First-principles data

crystal	case	method	remark	isotropic ¹³C hyperfine coupling constant [MHz]	axial component b of the carbon-13 hyperfine tensor (A∥ = a + 2b) [MHz]	integrated spin magnetization in the atom's Voronoi volume [electrons]
4H-silicon carbide	boron replacing carbon paired with hydrogen at an interstitial site, 4H polytype, charge -1, spin 1/2, on the quasi-cubic site of C, about Cs symmetry, nucleus: C with 4 Si at 1.87 to 1.89 Å, 3.44 Å from the atom with the most spin	PBEsol on HSE06 geometries	this charge is never the stable one	28.7	1.80	0.021